Computed values

rev-vdW-DF2 gives an ordered monolayer of the alkyne C12H5F17 (C-H* + R-C≡CH → C-CH=CHR*, R = 1H,1H,2H,2H-perfluorodecyl) on diamond(111), with one H on each top C atom (3.04 molecules per nm², 1 per cell) (remark: not checked against measurements) a grafting energy per molecule from the vapour onto the ungrafted surface (favourable when negative) of -1.88 eV and a SAM formation energy per area vs the unfunctionalized surface and gas-phase precursor (favorable when negative) of -5.7 eV/nm².
r2SCAN+rVV10 on rev-vdW-DF2 geometries predicts that an ordered monolayer of the alcohol C4H10O (R-OH → RO* + ½ H2, R = butyl) on clean Ir(111) single-crystal surface (surface density 5.24 molecules per nm², 1 in each cell) (remark: not checked against measurements; a thicker slab probably binds a little more strongly) has a grafting energy per molecule from the vapour onto the ungrafted surface (favourable when negative) of -0.37 eV.
BEEF-vdW on rev-vdW-DF2 geometries predicts that an ordered monolayer of the silanetriol C7H10O3Si (O-H* + R-Si(OH)3 → O-Si(OH)2R* + H2O, R = benzyl) on fully OH-capped 4H-SiC(0001) surface, one OH per topmost Si (surface density 3.49 molecules per nm², 2 in each cell) (remark: not checked against measurements; on the hexagonally stacked one of this polytype's two terraces; the silanes aren't cross-linked) has a grafting energy per molecule from the vapour onto the ungrafted surface (favourable when negative) of -0.30 eV.
rev-vdW-DF2 predicts that an ordered monolayer of the thiol C11H22S (R-SH → RS* + H*, R = undec-10-enyl, H* on a surface anion) on bare rutile SnO2(110) (surface density 4.66 molecules per nm², 2 in each cell) (remark: not checked against measurements; sensitive to the slab's thickness) has a grafting energy per molecule from the vapour onto the ungrafted surface (favourable when negative) of -2.04 eV and a SAM formation energy per area vs the unfunctionalized surface and gas-phase precursor (favorable when negative) of -9.5 eV/nm².
r2SCAN+rVV10 on rev-vdW-DF2 geometries predicts that an ordered monolayer of the carboxylic acid C8H8O2 (R-COOH → RCOO* + ½ H2, R = benzyl) on clean Rh(111) single-crystal surface (surface density 3.22 molecules per nm², 1 in each cell) (remark: not checked against measurements) has a grafting energy per molecule from the vapour onto the ungrafted surface (favourable when negative) of -1.60 eV and a work function of the bare surface of 5.25 eV.
rev-vdW-DF2 gives an ordered monolayer of the carboxylic acid C3H6O2 (R-COOH → RCOO* + H*, R = ethyl, H* on a surface anion) on bare (10-10)-oriented AlN surface (surface density 3.24 molecules per nm², 1 in each cell) (remark: not checked against measurements) a grafting energy per molecule from the vapour onto the ungrafted surface (favourable when negative) of -4.65 eV and a SAM formation energy per area vs the unfunctionalized surface and gas-phase precursor (favorable when negative) of -15.1 eV/nm².
BEEF-vdW on rev-vdW-DF2 geometries gives an ordered monolayer of the thiol C6H5F9S (R-SH → RS* + ½ H2, R = 1H,1H,2H,2H-perfluorohexyl) on clean Ru(0001) single-crystal surface (surface density 3.17 molecules per nm², 2 in each cell) (remark: not checked against measurements) a grafting energy per molecule from the vapour onto the ungrafted surface (favourable when negative) of -2.24 eV and a work function of the bare surface of 5.23 eV.
r2SCAN+rVV10 on rev-vdW-DF2 geometries gives an ordered monolayer of the alcohol C18H38O (R-OH → RO* + ½ H2, R = octadecyl) on clean Au(111) single-crystal surface (surface density 4.58 molecules per nm², 1 in each cell) (remark: not checked against measurements; without the herringbone reconstruction) a grafting energy per molecule from the vapour onto the ungrafted surface (favourable when negative) of -0.71 eV and a work function of the bare surface of 5.25 eV.
BEEF-vdW on rev-vdW-DF2 geometries gives an ordered monolayer of the sulfonic acid C10H5F17O3S (R-SO3H → RSO3* + H*, R = 1H,1H,2H,2H-perfluorodecyl, H* on a surface anion) on clean anatase TiO2(101) surface (surface density 2.07 molecules per nm², 2 in each cell) (remark: not checked against measurements) a grafting energy per molecule from the vapour onto the ungrafted surface (favourable when negative) of -2.10 eV.
BEEF-vdW on rev-vdW-DF2 geometries gives an ordered monolayer of the amine C18H39N (R-NH2 → RNH2*, R = octadecyl) on clean wurtzite ZnO(10-10) slab (surface density 4.47 molecules per nm², 3 in each cell) (remark: not checked against measurements) a grafting energy per molecule from the vapour onto the ungrafted surface (favourable when negative) of -2.08 eV.
rev-vdW-DF2 predicts that an ordered monolayer of the alcohol C10H5F17O (R-OH → RO* + ½ H2, R = 1H,1H,2H,2H-perfluorodecyl) on bare RuAl(110) (2.66 molecules per nm², 1 per cell) (remark: not checked against measurements; r2SCAN+rVV10's magnetism here may be an artefact) has a grafting energy per molecule from the vapour onto the ungrafted surface (favourable when negative) of -1.67 eV, a SAM formation energy per area vs the unfunctionalized surface and gas-phase precursor (favorable when negative) of -4.5 eV/nm² and a work function of the bare surface of 4.94 eV.
BEEF-vdW on rev-vdW-DF2 geometries gives an ordered monolayer of the alkyne C14H26 (R-C≡CH → RCC* + ½ H2, R = dodecyl) on clean Pt(111) single-crystal surface (surface density 5 molecules per nm², 1 in each cell) (remark: not checked against measurements) a grafting energy per molecule from the vapour onto the ungrafted surface (favourable when negative) of -1.19 eV and a work function of the bare surface of 5.92 eV.
r2SCAN+rVV10 on rev-vdW-DF2 geometries gives an ordered monolayer of the carboxylic acid C9H18O2 (R-COOH → RCOO* + H*, R = octyl, H* on a surface anion) on bare (10-10)-oriented GaN surface (surface density 2.43 molecules per nm², 2 in each cell) (remark: not checked against measurements) a grafting energy per molecule from the vapour onto the ungrafted surface (favourable when negative) of -4.27 eV.
r2SCAN+rVV10 on rev-vdW-DF2 geometries gives an ordered monolayer of the phosphonic acid C11H26NO3P (R-PO(OH)2 → RPO3H* + ½ H2, R = 11-aminoundecyl) on clean Ag(111) single-crystal surface (surface density 3.47 molecules per nm², 1 in each cell) (remark: not checked against measurements) a grafting energy per molecule from the vapour onto the ungrafted surface (favourable when negative) of -2.27 eV and a work function of the bare surface of 4.56 eV.
rev-vdW-DF2 predicts that an ordered monolayer of the phosphonic acid C7H9O3P (R-PO(OH)2 → RPO3H* + ½ H2, R = benzyl) on bare Ta(110) (5.21 molecules per nm², 2 per cell) (remark: not checked against measurements) has a grafting energy per molecule from the vapour onto the ungrafted surface (favourable when negative) of -2.86 eV, a SAM formation energy per area vs the unfunctionalized surface and gas-phase precursor (favorable when negative) of -14.9 eV/nm² and a work function of the bare surface of 5.00 eV.
BEEF-vdW on rev-vdW-DF2 geometries predicts that an ordered monolayer of the phosphonic acid C12H27O3P (R-PO(OH)2 → RPO3H* + ½ H2, R = dodecyl) on bare TiC(100) (3.06 molecules per nm², 2 per cell) (remark: not checked against measurements) has a grafting energy per molecule from the vapour onto the ungrafted surface (favourable when negative) of -2.08 eV and a work function of the bare surface of 4.65 eV.
r2SCAN+rVV10 on rev-vdW-DF2 geometries gives an ordered monolayer of the amine C18H39N (R-NH2 → RNH2*, R = octadecyl) on adsorbate-free W2N(001) (tetragonal, β-Mo2N prototype) (surface density 3.64 molecules per nm², 2 in each cell) (remark: not checked against measurements; the uncoated surface has a lower, rebuilt form) a grafting energy per molecule from the vapour onto the ungrafted surface (favourable when negative) of -2.98 eV.
BEEF-vdW on rev-vdW-DF2 geometries gives an ordered monolayer of the alkyne C20H38 (R-C≡CH → RCC* + ½ H2, R = octadecyl) on bare TiN(100) (3.2 molecules per nm², 2 per cell) (remark: not checked against measurements) a grafting energy per molecule from the vapour onto the ungrafted surface (favourable when negative) of -1.33 eV and a work function of the bare surface of 3.14 eV.
BEEF-vdW on rev-vdW-DF2 geometries gives an ordered monolayer of the amine C12H27N (R-NH2 → RNH2*, R = dodecyl) on clean Ni(111) single-crystal surface (surface density 3.85 molecules per nm², 1 in each cell) (remark: not checked against measurements) a grafting energy per molecule from the vapour onto the ungrafted surface (favourable when negative) of -0.97 eV and a work function of the bare surface of 5.28 eV.
optB88-vdW on rev-vdW-DF2 geometries predicts that an ordered monolayer of the amine C8H19N (R-NH2 → RNH2*, R = octyl) on bare (100)-oriented ZrN surface (surface density 4.77 molecules per nm², 1 in each cell) (remark: not checked against measurements) has a grafting energy per molecule from the vapour onto the ungrafted surface (favourable when negative) of -1.82 eV.
optB88-vdW on rev-vdW-DF2 geometries gives an ordered monolayer of C6H6O (R-OH → RO* + H*, R = phenyl, H* on a surface anion) on bare tetragonal SrTiO3(001), TiO2-ended (surface density 4.95 molecules per nm², 3 in each cell) (remark: not checked against measurements) a grafting energy per molecule from the vapour onto the ungrafted surface (favourable when negative) of -1.84 eV.
BEEF-vdW on rev-vdW-DF2 geometries gives an ordered monolayer of the thiol C18H38S (R-SH → RS* + ½ H2, R = octadecyl) on clean Cu(110) single-crystal surface (surface density 4.46 molecules per nm², 2 in each cell) (remark: not checked against measurements; without the metal adatoms that real thiolates bind; a thicker slab binds a little more weakly) a grafting energy per molecule from the vapour onto the ungrafted surface (favourable when negative) of -2.08 eV.
optB88-vdW on rev-vdW-DF2 geometries gives an ordered monolayer of the thiol C6HF5S (R-SH → RS* + ½ H2, R = pentafluorophenyl) on bare Mo(110) (4.09 molecules per nm², 2 per cell) (remark: not checked against measurements) a grafting energy per molecule from the vapour onto the ungrafted surface (favourable when negative) of -2.82 eV.
BEEF-vdW on rev-vdW-DF2 geometries predicts that an ordered monolayer of the alcohol C8H18O (R-OH → RO* + H*, R = octyl, H* on a surface anion) on bare (110)-oriented RuO2 surface (surface density 2.55 molecules per nm², 1 in each cell) (remark: not checked against measurements; r2SCAN+rVV10's magnetism here may be an artefact; without spin, though the layer may be magnetic) has a grafting energy per molecule from the vapour onto the ungrafted surface (favourable when negative) of -1.88 eV.